Relaxed structures from a DFT study of P substituting for Si at the coincidence interface of B20 CoSi(001) with N-terminated TiN(111)

They can include metastable forms and reference structures, such as a clean host or a free molecule. Learned potentials proposed many of the starting structures, and made any amorphous part.

A periodic cell (Co72N60PSi71Ti45), relaxed in r2SCAN with the first 54 atoms held:
249
Lattice="8.7644 0 0 -4.3822 13.1466 0 0.7467 -0.1852 22.2947" pbc="T T T"
Ti 0.09 1.75 17.892
Ti 5.977 6.956 17.897
Ti 0.124 12.297 17.925
Ti 6.015 1.684 18.019
Ti 1.597 4.384 18.033
Ti 4.493 4.379 17.973
Ti 3.064 6.923 18.027
Ti 3.074 1.722 18.06
Ti 7.395 4.309 18.058
Ti 0.034 7.047 18.051
Ti 1.582 9.596 18.06
Ti 4.477 9.56 18.067
Ti -1.312 9.662 18.142
Ti -2.784 12.291 18.069
Ti 3.059 12.15 18.187
N 5.948 5.239 18.941
N 3.077 0.031 19.008
N 5.958 -0.015 18.958
N 1.532 2.603 18.969
N 4.574 2.638 19.04
N 7.462 2.602 19.043
N 3.011 5.203 19.038
N 0.084 5.272 19.012
N 8.906 0.105 19.114
N 4.559 7.703 19.064
N -1.406 7.953 19.092
N 0.186 10.664 19.104
N 1.567 7.877 19.211
N 3.033 10.432 19.178
N -2.846 10.471 19.238
Co 2.188 0.262 20.638
Si 5.327 7.133 20.629
Co -2.133 9.058 20.647
Co 2.132 9.245 20.639
Co 6.234 0.248 20.744
Si 5.294 2.733 20.652
Si 1.304 2.799 20.677
Si 0.887 11.247 20.675
Si -0.209 4.94 20.756
Co 2.172 4.979 20.778
Co 6.237 5.01 20.767
Si 1.281 7.085 20.806
Si -3.098 11.272 20.809
Si 8.546 0.301 20.894
Co 7.627 2.656 21.034
Co 3.392 11.308 21.538
Si 4.17 0.264 21.617
Si -0.113 9.065 21.648
Si 4.188 4.735 21.657
Co -0.956 6.961 21.7
Si 4.215 9.076 21.666
Co 3.294 2.582 21.787
Co 3.347 6.999 21.851
Co -1.056 11.274 21.852
Co 0.272 1.769 0.305
Co 4.819 1.874 0.514
Si 5.752 4.08 0.544
Si 1.224 4.102 0.643
Co 0.408 6.204 0.638
Co 4.808 10.548 0.63
Co 0.449 10.61 0.642
Si 1.312 12.822 0.615
Si -3.146 12.872 0.64
Co 4.817 6.245 0.68
Si 5.688 8.432 0.679
Si 1.279 8.493 0.723
Si 7.011 1.872 1.292
Si 2.667 1.848 1.489
Si -1.7 6.205 1.462
Si 2.655 10.675 1.474
Co 3.531 12.783 1.535
Co -0.854 3.959 1.55
Co 3.577 4 1.552
Si 2.678 6.241 1.56
Co -0.832 8.383 1.581
Co 3.556 8.415 1.603
Si -1.697 10.617 1.578
Co -0.834 12.785 1.562
Co 1.323 0.554 2.803
Co 5.726 0.559 2.777
Si 0.451 2.659 2.823
Si 4.876 2.669 2.819
Co 1.332 4.906 2.813
Co 5.736 4.902 2.795
Si 0.475 7.061 2.882
Si 4.873 7.058 2.881
Co 1.34 9.333 2.852
Co 5.719 9.312 2.853
Si 0.479 11.471 2.884
Si 4.847 11.46 2.873
Si 3.483 0.49 3.688
Si 7.844 0.505 3.656
Co 2.6 2.711 3.706
Co 6.987 2.712 3.712
Si -0.899 4.863 3.667
Si 3.491 4.861 3.675
Co -1.763 7.111 3.739
Co 2.61 7.119 3.744
Si -0.894 9.259 3.721
Si 3.474 9.281 3.714
Co 2.614 11.513 3.74
Co -1.769 11.502 3.765
Co 0.415 1.806 4.989
Co 4.81 1.8 4.991
Si 1.285 4.049 5.02
Si 5.675 4.034 5.03
Co 0.421 6.202 5.01
Co 4.809 6.189 5.003
Co 0.416 10.604 5.032
Co 4.792 10.598 5.037
Si 5.684 8.448 5.066
Si 1.29 8.454 5.078
Si -3.101 12.815 5.06
Si 1.283 12.813 5.082
Si 2.668 1.84 5.856
Si 7.037 1.856 5.876
Co -0.858 3.999 5.893
Co 3.531 3.978 5.883
Si -1.707 6.248 5.867
Si 2.664 6.254 5.86
Co 3.525 8.408 5.928
Si -1.696 10.64 5.928
Si 2.642 10.655 5.913
Co 3.512 12.762 5.942
Co -0.84 8.405 5.954
Co -0.843 12.754 5.966
Co 1.358 0.528 7.18
Co 5.725 0.534 7.209
Si 0.488 2.693 7.168
Co 1.351 4.927 7.153
Co 5.739 4.883 7.165
Si 4.865 7.07 7.186
Co 5.767 9.307 7.193
Co 1.338 9.357 7.194
Si 4.834 2.626 7.251
Si 0.491 7.112 7.283
Si 4.857 11.462 7.252
Si 0.442 11.444 7.449
Si 3.446 4.826 7.999
Si -0.857 4.884 8.043
Si 7.812 0.442 8.101
Si 3.51 0.497 8.129
Co 2.639 2.703 8.097
Co -1.761 7.053 8.075
Co 2.599 7.108 8.103
Si 3.416 9.211 8.097
Co 6.97 2.798 8.161
Si -0.822 9.235 8.196
Co -1.754 11.44 8.222
Co 2.467 11.544 8.437
Co 0.39 1.855 9.184
Co 4.789 6.103 9.182
Co 4.742 10.543 9.248
Co 0.488 6.167 9.341
Si 1.332 4.061 9.393
P 5.648 4.08 9.361
Si 5.634 8.391 9.383
Si -3.141 12.866 9.418
Co 4.854 1.838 9.509
Co 0.321 10.473 10.001
Si 1.232 12.823 10.142
Si 7.133 1.826 10.239
Si 2.713 6.046 10.231
Co -1.075 8.13 10.263
Co 3.62 8.145 10.256
Si 1.238 8.192 10.276
Co -1.077 12.884 10.285
Si 2.35 1.889 10.356
Co 3.614 3.908 10.364
Co -0.681 4.067 10.387
Si 6.8 5.998 10.391
Si 2.756 10.328 10.361
Si -2.019 10.401 10.377
Co 3.645 12.855 10.397
N 7.383 2.646 11.794
N 4.494 2.682 11.848
N 3.029 5.249 11.819
N 1.641 2.461 11.923
N 0.054 5.173 11.947
N 6.03 5.439 11.947
N 1.6 13.02 11.924
N 8.919 -0.053 12.024
N 1.546 7.853 12.017
N 4.473 7.934 11.989
N -2.737 10.493 11.989
N 0.165 10.529 11.99
N 3.035 -0.007 12.075
N -1.348 7.886 12.091
N 2.99 10.518 12.068
Ti 4.518 0.964 12.859
Ti 0.153 3.477 12.881
Ti 7.444 0.836 12.96
Ti 3.045 3.508 12.968
Ti 5.936 3.561 12.96
Ti 1.515 6.088 13.007
Ti 4.525 6.207 12.964
Ti 3.056 8.738 13.014
Ti 0.095 8.82 12.965
Ti -1.289 11.435 13
Ti 4.53 11.406 12.987
Ti 1.58 0.825 13.106
Ti -1.311 6.172 13.129
Ti 5.956 8.75 13.058
Ti 1.559 11.378 13.142
N 5.961 1.759 14.213
N 1.57 4.338 14.242
N 4.496 4.405 14.222
N 0.104 1.73 14.276
N 3.073 1.749 14.274
N 7.431 4.35 14.256
N 0.139 6.997 14.333
N 3.018 6.997 14.285
N 5.949 7.025 14.313
N -1.331 9.642 14.345
N 4.496 9.637 14.33
N -2.803 12.226 14.331
N 0.124 12.259 14.337
N 3.058 12.256 14.306
N 1.569 9.619 14.361
Ti 7.42 2.646 15.435
Ti 3.054 -0.002 15.507
Ti 5.982 0.032 15.482
Ti 1.583 2.615 15.483
Ti 4.515 2.619 15.463
Ti 0.118 5.209 15.535
Ti 3.049 5.247 15.46
Ti 5.948 5.263 15.476
Ti -1.325 7.901 15.536
Ti 1.572 7.879 15.536
Ti 4.476 7.87 15.536
Ti 8.868 -0.054 15.559
Ti -2.799 10.5 15.567
Ti 0.11 10.492 15.565
Ti 3.057 10.498 15.583
N 1.595 0.861 16.73
N 4.508 0.906 16.708
N 7.424 0.866 16.692
N 0.11 3.498 16.686
N 3.035 3.492 16.697
N 5.971 3.492 16.673
N -1.322 6.125 16.708
N 1.564 6.123 16.734
N 4.479 6.101 16.707
N 1.611 11.388 16.747
N 3.033 8.727 16.798
N 0.11 8.78 16.797
N 5.966 8.773 16.762
N -1.356 11.388 16.765
N 4.5 11.365 16.817

A periodic cell (Co72N60PSi71Ti45), relaxed in r2SCAN with the first 54 atoms held:
249
Lattice="8.7644 0 0 -4.3822 13.1466 0 0.7467 -0.1852 22.2947" pbc="T T T"
Ti 0.09 1.75 17.892
Ti 5.977 6.956 17.897
Ti 0.124 12.297 17.925
Ti 6.015 1.684 18.019
Ti 1.597 4.384 18.033
Ti 4.493 4.379 17.973
Ti 3.064 6.923 18.027
Ti 3.074 1.722 18.06
Ti 7.395 4.309 18.058
Ti 0.034 7.047 18.051
Ti 1.582 9.596 18.06
Ti 4.477 9.56 18.067
Ti -1.312 9.662 18.142
Ti -2.784 12.291 18.069
Ti 3.059 12.15 18.187
N 5.948 5.239 18.941
N 3.077 0.031 19.008
N 5.958 -0.015 18.958
N 1.532 2.603 18.969
N 4.574 2.638 19.04
N 7.462 2.602 19.043
N 3.011 5.203 19.038
N 0.084 5.272 19.012
N 8.906 0.105 19.114
N 4.559 7.703 19.064
N -1.406 7.953 19.092
N 0.186 10.664 19.104
N 1.567 7.877 19.211
N 3.033 10.432 19.178
N -2.846 10.471 19.238
Co 2.188 0.262 20.638
Si 5.327 7.133 20.629
Co -2.133 9.058 20.647
Co 2.132 9.245 20.639
Co 6.234 0.248 20.744
Si 5.294 2.733 20.652
Si 1.304 2.799 20.677
Si 0.887 11.247 20.675
Si -0.209 4.94 20.756
Co 2.172 4.979 20.778
Co 6.237 5.01 20.767
Si 1.281 7.085 20.806
Si -3.098 11.272 20.809
Si 8.546 0.301 20.894
Co 7.627 2.656 21.034
Co 3.392 11.308 21.538
Si 4.17 0.264 21.617
Si -0.113 9.065 21.648
Si 4.188 4.735 21.657
Co -0.956 6.961 21.7
Si 4.215 9.076 21.666
Co 3.294 2.582 21.787
Co 3.347 6.999 21.851
Co -1.056 11.274 21.852
Co 0.274 1.769 0.303
Co 4.822 1.875 0.512
Si 5.756 4.08 0.542
Si 1.227 4.103 0.642
Co 0.413 6.205 0.638
Co 4.812 10.547 0.629
Co 0.452 10.61 0.64
Si 1.315 12.822 0.613
Si -3.143 12.873 0.638
Co 4.82 6.245 0.678
Si 5.691 8.433 0.677
Si 1.282 8.493 0.722
Si 7.015 1.873 1.289
Si 2.672 1.848 1.488
Co -0.849 3.958 1.548
Co 3.581 4 1.55
Si -1.694 6.205 1.46
Si 2.659 10.675 1.47
Co 3.535 12.784 1.529
Si 2.683 6.242 1.56
Co -0.828 8.383 1.58
Co 3.56 8.415 1.602
Si -1.693 10.616 1.576
Co -0.832 12.785 1.56
Co 1.329 0.553 2.799
Co 5.73 0.559 2.774
Si 0.459 2.66 2.821
Si 4.882 2.669 2.816
Co 1.342 4.906 2.813
Co 5.745 4.9 2.79
Si 0.486 7.061 2.88
Si 4.883 7.058 2.875
Co 1.348 9.332 2.851
Co 5.726 9.31 2.853
Si 0.482 11.471 2.878
Si 4.855 11.461 2.865
Si 7.852 0.507 3.649
Si 3.489 0.491 3.685
Co 2.608 2.71 3.704
Co 6.995 2.709 3.706
Si -0.888 4.861 3.666
Si 3.5 4.859 3.672
Co -1.752 7.11 3.734
Co 2.624 7.126 3.749
Si -0.886 9.257 3.719
Si 3.483 9.282 3.712
Co 2.619 11.517 3.724
Co -1.763 11.501 3.762
Co 0.425 1.804 4.985
Co 4.816 1.802 4.99
Si 1.299 4.048 5.023
Si 5.684 4.028 5.02
Co 0.441 6.2 5.007
Co 4.82 6.187 4.99
Co 0.426 10.603 5.026
Co 4.8 10.596 5.032
Si 5.696 8.445 5.063
Si 1.304 8.454 5.076
Si -3.092 12.818 5.052
Si 1.288 12.816 5.074
Si 2.679 1.838 5.857
Si 7.045 1.849 5.867
Co -0.844 3.997 5.891
Co 3.544 3.974 5.882
Si -1.683 6.247 5.855
Si 2.684 6.245 5.857
Si -1.685 10.634 5.923
Si 2.642 10.672 5.873
Co 3.517 12.761 5.934
Co -0.815 8.409 5.956
Co 3.54 8.425 5.965
Co -0.836 12.749 5.96
Co 5.764 4.882 7.135
Co 1.366 0.522 7.178
Co 5.725 0.527 7.206
Si 0.502 2.69 7.165
Co 1.374 4.923 7.16
Si 4.906 7.043 7.16
Co 5.787 9.295 7.18
Co 1.389 9.367 7.2
Si 4.886 11.476 7.225
Si 4.854 2.631 7.268
Si 0.502 7.096 7.275
Si 0.441 11.442 7.448
Si 3.483 4.807 8.015
Si 7.812 0.428 8.102
Si 3.51 0.487 8.129
Co 2.647 2.696 8.098
Co 7.006 2.755 8.113
Si -0.87 4.87 8.064
Co -1.735 7.058 8.056
Co 2.623 7.116 8.074
P 3.368 9.162 8.093
Si -0.805 9.225 8.204
Co -1.756 11.423 8.225
Co 2.444 11.544 8.461
Co 0.393 1.845 9.181
Co 4.801 6.124 9.169
Co 4.685 10.462 9.171
Co 0.503 6.169 9.333
Si 5.669 4.046 9.37
Si 1.342 4.061 9.389
Si 5.662 8.357 9.387
Si -3.154 12.848 9.415
Co 4.839 1.818 9.516
Co 0.298 10.471 10.015
Si 1.222 12.816 10.143
Si 7.119 1.849 10.226
Si 2.732 6.049 10.225
Co 3.614 8.163 10.206
Co -1.069 8.112 10.271
Si 1.236 8.174 10.323
Co -1.091 12.864 10.284
Si 2.337 1.872 10.355
Co 3.577 3.885 10.389
Co -0.682 4.064 10.383
Si 6.784 5.991 10.396
Si 2.739 10.32 10.378
Si -2.064 10.401 10.364
Co 3.633 12.861 10.396
N 7.378 2.648 11.797
N 4.493 2.69 11.842
N 3.026 5.253 11.82
N 1.637 2.463 11.923
N 0.053 5.17 11.948
N 1.603 13.02 11.92
N 8.914 -0.055 12.022
N 6.019 5.43 11.962
N 4.453 7.928 11.98
N -2.749 10.493 11.987
N 0.16 10.527 11.996
N 3.033 -0.004 12.072
N -1.354 7.885 12.097
N 1.527 7.852 12.053
N 2.987 10.523 12.075
Ti 4.516 0.973 12.854
Ti 0.15 3.475 12.882
Ti 7.441 0.839 12.957
Ti 3.041 3.509 12.976
Ti 5.934 3.56 12.975
Ti 1.511 6.085 13.014
Ti 4.519 6.205 12.975
Ti 3.051 8.737 13.009
Ti 5.947 8.749 13.049
Ti 0.082 8.825 12.982
Ti -1.294 11.437 12.992
Ti 4.524 11.409 13.001
Ti 1.577 0.828 13.103
Ti -1.316 6.167 13.126
Ti 1.554 11.381 13.147
N 5.957 1.758 14.213
N 1.567 4.338 14.247
N 4.492 4.405 14.228
N 0.101 1.729 14.277
N 3.072 1.749 14.273
N 7.429 4.351 14.26
N 0.132 6.993 14.341
N 3.012 6.998 14.291
N 5.945 7.026 14.314
N -1.34 9.643 14.345
N 4.491 9.634 14.33
N -2.806 12.228 14.331
N 0.119 12.259 14.336
N 3.054 12.258 14.309
N 1.565 9.62 14.365
Ti 7.418 2.644 15.438
Ti 3.051 -0.003 15.504
Ti 5.98 0.034 15.481
Ti 1.58 2.616 15.482
Ti 4.512 2.62 15.464
Ti 0.113 5.207 15.537
Ti 3.045 5.246 15.465
Ti 5.945 5.264 15.479
Ti -1.332 7.899 15.537
Ti 1.569 7.88 15.541
Ti 4.471 7.872 15.535
Ti 8.865 -0.055 15.56
Ti -2.802 10.499 15.568
Ti 0.105 10.493 15.567
Ti 3.052 10.497 15.586
N 1.593 0.861 16.73
N 4.506 0.906 16.708
N 7.422 0.866 16.693
N 0.108 3.497 16.688
N 3.033 3.491 16.699
N 5.97 3.492 16.674
N -1.323 6.125 16.71
N 1.561 6.123 16.736
N 4.477 6.101 16.708
N 1.608 11.388 16.748
N 3.031 8.727 16.799
N 0.107 8.78 16.797
N 5.964 8.773 16.762
N -1.359 11.389 16.766
N 4.498 11.366 16.818

A periodic cell (Co72N60PSi71Ti45), relaxed in r2SCAN with the first 54 atoms held:
249
Lattice="8.7644 0 0 -4.3822 13.1466 0 0.7467 -0.1852 22.2947" pbc="T T T"
Ti 0.09 1.75 17.892
Ti 5.977 6.956 17.897
Ti 0.124 12.297 17.925
Ti 6.015 1.684 18.019
Ti 1.597 4.384 18.033
Ti 4.493 4.379 17.973
Ti 3.064 6.923 18.027
Ti 3.074 1.722 18.06
Ti 7.395 4.309 18.058
Ti 0.034 7.047 18.051
Ti 1.582 9.596 18.06
Ti 4.477 9.56 18.067
Ti -1.312 9.662 18.142
Ti -2.784 12.291 18.069
Ti 3.059 12.15 18.187
N 5.948 5.239 18.941
N 3.077 0.031 19.008
N 5.958 -0.015 18.958
N 1.532 2.603 18.969
N 4.574 2.638 19.04
N 7.462 2.602 19.043
N 3.011 5.203 19.038
N 0.084 5.272 19.012
N 8.906 0.105 19.114
N 4.559 7.703 19.064
N -1.406 7.953 19.092
N 0.186 10.664 19.104
N 1.567 7.877 19.211
N 3.033 10.432 19.178
N -2.846 10.471 19.238
Co 2.188 0.262 20.638
Si 5.327 7.133 20.629
Co -2.133 9.058 20.647
Co 2.132 9.245 20.639
Co 6.234 0.248 20.744
Si 5.294 2.733 20.652
Si 1.304 2.799 20.677
Si 0.887 11.247 20.675
Si -0.209 4.94 20.756
Co 2.172 4.979 20.778
Co 6.237 5.01 20.767
Si 1.281 7.085 20.806
Si -3.098 11.272 20.809
Si 8.546 0.301 20.894
Co 7.627 2.656 21.034
Co 3.392 11.308 21.538
Si 4.17 0.264 21.617
Si -0.113 9.065 21.648
Si 4.188 4.735 21.657
Co -0.956 6.961 21.7
Si 4.215 9.076 21.666
Co 3.294 2.582 21.787
Co 3.347 6.999 21.851
Co -1.056 11.274 21.852
Co 0.273 1.768 0.304
Co 4.819 1.872 0.515
Si 5.753 4.077 0.543
Si 1.224 4.1 0.643
Co 0.409 6.202 0.636
Co 4.81 10.547 0.63
Co 0.449 10.61 0.641
Si 1.313 12.821 0.615
Si -3.145 12.871 0.64
Co 4.818 6.244 0.679
Si 5.689 8.431 0.677
Si 1.279 8.492 0.722
Si 7.012 1.869 1.293
Si 2.668 1.846 1.489
Co -0.853 3.954 1.55
Si -1.698 6.202 1.46
Si 2.656 10.673 1.472
Co 3.532 12.782 1.533
Co 3.577 3.996 1.551
Si 2.678 6.237 1.558
Co -0.831 8.382 1.58
Co 3.558 8.413 1.6
Si -1.695 10.616 1.577
Co -0.833 12.784 1.563
Co 1.326 0.549 2.804
Co 5.727 0.555 2.779
Si 0.453 2.656 2.824
Si 4.877 2.664 2.821
Co 1.334 4.901 2.813
Co 5.739 4.897 2.792
Co 1.342 9.331 2.849
Si 0.477 7.056 2.879
Si 4.876 7.054 2.876
Co 5.722 9.31 2.85
Si 0.48 11.469 2.884
Si 4.85 11.458 2.871
Si 3.484 0.486 3.691
Si 7.847 0.5 3.654
Co 2.602 2.705 3.708
Co 6.989 2.704 3.712
Si -0.897 4.857 3.667
Si 3.492 4.854 3.674
Co -1.759 7.107 3.733
Co 2.611 7.113 3.74
Si -0.892 9.256 3.719
Si 3.477 9.277 3.707
Co 2.617 11.511 3.735
Co -1.766 11.499 3.766
Co 0.419 1.797 4.989
Co 4.812 1.793 4.997
Si 1.289 4.043 5.024
Si 5.675 4.026 5.025
Co 0.427 6.196 5.007
Co 4.81 6.184 4.992
Co 0.417 10.6 5.031
Co 4.795 10.594 5.037
Si 1.291 8.447 5.073
Si 5.691 8.443 5.059
Si -3.099 12.808 5.063
Si 1.285 12.806 5.087
Si 2.67 1.831 5.862
Si 7.039 1.838 5.872
Co -0.854 3.993 5.892
Co 3.535 3.969 5.885
Si -1.698 6.247 5.856
Si 2.669 6.24 5.858
Co 3.528 8.396 5.907
Si -1.694 10.635 5.932
Si 2.642 10.643 5.891
Co 3.513 12.745 5.944
Co -0.833 8.406 5.952
Co -0.84 12.745 5.974
Co 5.747 4.89 7.139
Co 1.35 0.515 7.184
Co 5.728 0.512 7.223
Si 0.492 2.686 7.167
Co 1.36 4.919 7.16
Si 4.871 7.061 7.173
Co 5.762 9.302 7.189
Co 1.349 9.36 7.193
Si 4.848 2.628 7.266
Si 0.494 7.1 7.277
Si 4.853 11.452 7.266
Si 0.444 11.435 7.473
Si 3.471 4.812 8.015
Si 3.437 9.187 8.046
Si 7.805 0.419 8.115
Si 3.497 0.482 8.132
Co 2.64 2.696 8.098
Co 6.997 2.756 8.111
Si -0.885 4.871 8.059
Co -1.753 7.061 8.057
Co 2.599 7.103 8.098
Si -0.815 9.23 8.196
Co -1.766 11.421 8.233
Co 2.432 11.522 8.57
Co 0.387 1.848 9.185
Co 4.787 6.131 9.181
Co 0.486 6.156 9.332
Co 4.707 10.514 9.274
Si 1.332 4.055 9.388
Si 5.66 4.053 9.369
Si 5.645 8.371 9.377
Si -3.155 12.86 9.427
Co 4.828 1.826 9.501
Co 0.359 10.442 10.027
Si 1.212 12.857 10.146
Si 7.111 1.867 10.228
Si 2.726 6.041 10.225
Co 3.608 8.181 10.236
Co -1.074 8.123 10.262
Si 1.232 8.148 10.288
Co -1.089 12.867 10.289
Si 2.336 1.875 10.357
Co 3.576 3.883 10.395
Co -0.689 4.069 10.388
Si 6.779 5.999 10.393
P 2.799 10.256 10.37
Si -2.007 10.394 10.379
Co 3.626 12.895 10.415
N 7.377 2.658 11.802
N 3.027 5.255 11.821
N 1.639 2.469 11.925
N 4.493 2.698 11.852
N 0.054 5.174 11.948
N 1.612 13.027 11.917
N 8.921 -0.05 12.028
N 6.021 5.436 11.962
N 1.544 7.854 12.027
N 4.465 7.937 11.994
N -2.741 10.494 11.983
N 0.169 10.534 11.994
N 2.976 10.528 12.013
N 3.04 0 12.077
N -1.349 7.888 12.093
Ti 4.52 0.978 12.861
Ti 0.152 3.481 12.883
Ti 7.447 0.847 12.959
Ti 3.042 3.512 12.982
Ti 5.935 3.566 12.978
Ti 1.515 6.091 13.01
Ti 4.522 6.212 12.972
Ti 3.056 8.732 13.027
Ti 0.094 8.828 12.962
Ti -1.288 11.443 12.996
Ti 4.54 11.414 13.01
Ti 1.581 0.832 13.105
Ti -1.313 6.171 13.127
Ti 5.955 8.753 13.055
Ti 1.556 11.389 13.145
N 5.96 1.762 14.215
N 1.567 4.342 14.249
N 4.494 4.409 14.231
N 0.104 1.732 14.279
N 3.075 1.754 14.275
N 7.431 4.355 14.262
N 0.137 6.999 14.335
N 3.014 6.999 14.287
N 5.949 7.029 14.316
N -1.332 9.644 14.344
N 4.492 9.641 14.325
N -2.801 12.23 14.329
N 0.123 12.264 14.333
N 3.058 12.257 14.301
N 1.571 9.624 14.355
Ti 7.42 2.647 15.439
Ti 3.053 -0.004 15.501
Ti 5.985 0.032 15.479
Ti 1.582 2.619 15.484
Ti 4.514 2.62 15.469
Ti 0.116 5.21 15.537
Ti 3.046 5.254 15.464
Ti 5.947 5.268 15.481
Ti -1.326 7.903 15.536
Ti 1.57 7.885 15.538
Ti 4.473 7.877 15.535
Ti 8.865 -0.055 15.558
Ti -2.801 10.501 15.567
Ti 0.111 10.493 15.563
Ti 3.055 10.5 15.584
N 1.595 0.862 16.73
N 4.507 0.906 16.708
N 7.423 0.867 16.694
N 0.11 3.499 16.688
N 3.034 3.493 16.699
N 5.971 3.494 16.675
N -1.322 6.128 16.709
N 1.562 6.126 16.736
N 4.478 6.104 16.709
N 1.61 11.389 16.747
N 3.032 8.729 16.799
N 0.109 8.782 16.797
N 5.966 8.775 16.762
N -1.356 11.39 16.765
N 4.5 11.367 16.817
